According to r²SCAN+rVV10, the reaction Si-O + H2 → Si-H + H-O of one molecule with one Si-O bond in glassy Si$_2$N$_2$O (at one 1.68 Å bond picked for a low product, with the attacked Si bonded to 3 O and 1 N, and the leaving O to 2 Si at an angle of 89° to the bond, in the product) (remark: a learned potential made the glass; other bonds change too) has a Bader effective charge of the Si being attacked of 3.08 e, a QTAIM charge of the leaving O atom of -1.52 e, a Bader charge of the molecule-derived attacking H of -0.67 e and a Bader charge of the transferred hydrogen of 0.68 e.